First-principles data

r2SCAN gives Cs<sub>2</sub>Na<sub>3</sub>(CN<sub>2</sub>)<sub>2</sub>(N<sub>3</sub>) in Fmmm, No. 69 a formation energy from the elements of -0.4 eV/atom.
LDA predicts that KV3Sb5 in P6/mmm (compare: mixture) has a volume V calculated within the local density approximation (LDA) of 24.21 Å3/atom, a formation energy in the local density approximation of -0.245 eV/atom and a LDA max. site moment of 0.00 μ_B.
r²SCAN+rVV10 predicts that antifluorite Rb2Se in Fm-3m has a calculated Kane parameter E<sub>p</sub> for the transition across the lowest direct bandgap of 4.37 eV.
r2SCAN predicts that Ni<sub>3</sub>Pt<sub>2</sub>Si<sub>2</sub>S<sub>9</sub> in C2/m, No. 12 has a net magnetic moment μ of 0.0 μB per atom.
r²SCAN+D4 gives LuHS in P-6m2, No. 187 a formation energy from the elements of -1.7 eV/atom.
perturbation theory for the dielectric response (r²SCAN) predicts that BiNiNbO<sub>5</sub> in Pm, No. 6 has a clamped-ion dielectric constant ε<sub>∞</sub> for polaron modeling of 7.12.
rev-vdW-DF2 gives ordered Hg<sub>0.5</sub>Zn<sub>0.5</sub>I<sub>2</sub> in P-4m2, No. 115 an atomic volume of 38 Å3/atom.
r2SCAN gives KIn(OH)4 in C2 a calculated min. direct gap of 4.09 eV.
r2SCAN gives CdBF<sub>4</sub> in C2/m, No. 12 a calculated band gap of 3.4 eV.
PBEsol predicts that NdRu2Rh2B4 in P-4 has an atomic volume of 12 Å3/atom.
HSE06 gives In3PO4 in P63 a calculated min. direct gap of 1.87 eV.
r²SCAN+D4 gives AcGeTe<sub>6</sub> in Cm, No. 8 a net magnetic moment μ of 0.0 μB per atom.
r2SCAN predicts that LiIr<sub>2</sub>Sb in I4/mmm, No. 139 has a ρ of 14.53 g/cc, an atomisation energy per atom of 4.84 eV/atom and a DOS at E<sub>F</sub> of 0.30 per eV per atom.
r2SCAN predicts that Li<sub>2</sub>LaTa<sub>2</sub>O<sub>7</sub> in I4/mmm, No. 139 has a spin polarization of the current (negative for minority spin) of 0.0 %, a ħω_p (minimum over directions) of 0.13 eV, a largest principal value of the plasma frequency tensor of 3.18 eV, an electron mean free path–resistivity product λρ_0 of 39.5 10⁻¹⁶ Ω m², a minimum ρλ over the transport axes of 26.3 10⁻¹⁶ Ω m² and an rms Fermi velocity of 5.39 10⁵ m/s.
HSE06 predicts that Zn(BH<sub>4</sub>)<sub>2</sub> in I4<sub>1</sub>22, No. 98 has a calculated band gap of 6.2 eV.
r²SCAN+rVV10 gives K<sub>2</sub>HgF<sub>2</sub> in I4/mmm, No. 139 a calculated Kane parameter E<sub>p</sub> for the transition across the lowest direct bandgap of 3.30 eV.